Computed values

bare, unpassivated (-111) surface of the monoclinic polymorph of ZrO₂, surface Zr atom (bonded to 6 O, and to O of the adsorbate; 1.1 Å below the adsorbate-free surface's top heavy atom) beside reacted SOCl2 (split into ClOS (on O and Zr) and Cl (on Zr)), surface coverage 0.75 nm⁻² / PBEsol ΔSCF on r2SCAN+rVV10 geometries (remark: its lab check passed, but had no case like this; other products may be lower; less sure for a transition metal in a compound) / Zr 3d5/2 BE shift from the substrate signal: 0.19 eV